{"compound": "amorphous InGaZnO_x (In/Ga/Zn molar ratio 2/1/3)", "system": "In atom (bonded to 6 O at 2.14 to 2.28 Å), defect-free, quenched sample 6", "method": "r²SCAN with semicore states", "remark": "such values missed their lab check, which had only other elements; a learned potential made the glass", "¹¹⁵In nuclear quadrupole coupling constant (C_Q) [MHz]": -125}
{"compound": "reaction AlH3(N(CH3)3)* → AlH2(N(CH3)3)* + H* on Al-terminated RuAl(100) precovered with 2.5 (EtCp) per nm²", "system": "1.61 nm² cell", "method": "optB88-vdW//rev-vdW-DF2", "remark": "the same calculation in rev-vdW-DF2 missed its lab check on clean surfaces' barriers; the layer rearranges into a higher form than its reference, and a lower one may exist; the search may have missed a lower arrangement of the layer", "activation energy from the adsorbed reactant [eV]": 1.36}
{"compound": "reaction HfH(cyclo[CCHCHCHCH])Cp(NH)Cl* → Hf(cyclo[CCHCHCHCH])Cp(NH)Cl* + H* on Hf/N-terminated HfN(100)", "method": "rev-vdW-DF2", "remark": "this method missed its lab check; the saddle has no imaginary mode on a rigid slab", "activation energy from the adsorbed reactant [eV]": 0.95}
{"compound": "fluorinated monoclinic HfO2(-111) surface (18.3 F/nm²)", "system": "F atom (bonded to Hf of the surface) of intact adsorbed ClF3, coverage 0.76 per nm²", "method": "r²SCAN ΔSCF on r²SCAN+rVV10 geometries", "remark": "its lab check passed, but had no case like this; the surface is metastable, as it has a lower form; partly dissociated, with a bond stretched by over 18%; a bond of the surface opens", "F 1s binding energy (referenced to the vacuum level of the adsorbate-free surface, calibrated to one measured line) [eV]": 691.65}
{"compound": "VN", "space_group": "P-6m2", "system": "vacancy-mediated rhodium diffusion, on V's site, paired with a vacancy of V, rich limits set by the pure elements or spontaneous vacancies, ignoring other compounds", "method": "optB86b-vdW on r²SCAN geometries", "remark": "the same calculation in r2SCAN missed its lab check; diffusion in real samples may be far faster", "Ea for diffusion, equilibrium cv, V-rich [eV]": 6.97, "Ea for diffusion, equilibrium cv, N-rich [eV]": 4.24}
{"compound": "amorphous InGaZnO_x (In/Ga/Zn molar ratio 2/3/1)", "system": "H atom (of a hydroxyl; nearest O at 0.978 and 1.95 Å; its O has In at 2.09 Å (which has 6 O), Ga at 2.15 Å (5 O), In at 2.29 Å (6 O)) at interstitial H (charge +1; as a hydroxyl; nearest metals Ga at 2.5 Å, In at 2.6 Å, Ga at 2.7 Å, In at 2.9 Å and Ga at 2.9 Å)", "method": "r²SCAN", "remark": "such values missed their lab check, which had only other elements; a learned potential made the glass", "C_Q(²H) [MHz]": 0.253, "asymmetry parameter η of the electric field gradient tensor": 0.03}
{"compound": "the reaction HCHO* → HCO* + H* on Mo(110) precovered with 1.7 PhEt per nm²", "system": "1.75 nm² cell, PhEt: ethylbenzene", "method": "r²SCAN+rVV10//rev-vdW-DF2", "remark": "the same calculation in rev-vdW-DF2 missed its lab check on clean surfaces' barriers; the search may have missed a lower arrangement of the layer", "activation energy from the adsorbed reactant [eV]": 0.41, "reverse barrier height, Eb,rev, from products at infinite separation on the surface [eV]": 0.96}
{"compound": "the gas-phase protolysis MoBr4 + CH3CH(CH3)OH → Mo(CH3CH(CH3)O)Br3 + HBr", "method": "transition-state theory with Eckart tunneling on ωB97M-V//ωB97X-D3(BJ)", "remark": "this method missed its lab check on rates", "log10 of the high-pressure-limit rate constant (cm³ molecule⁻¹ s⁻¹) at 100 °C": -14.6, "log10 of the high-pressure-limit rate constant (cm³ molecule⁻¹ s⁻¹) at 200 °C": -14.6, "log10 of the high-pressure-limit rate constant (cm³ molecule⁻¹ s⁻¹) at 300 °C": -14.6, "log10 of the high-pressure-limit rate constant (cm³ molecule⁻¹ s⁻¹) at 400 °C": -14.6}